When Sr$_2$AgCrO$_4$ in #123 is calculated with PET-OMat-S (machine-learned potential) (remark: not the ground state), the wavenumber of the lowest-lying optical phonon at the Brillouin zone centre (negative if imaginary) is 72.10 cm⁻¹.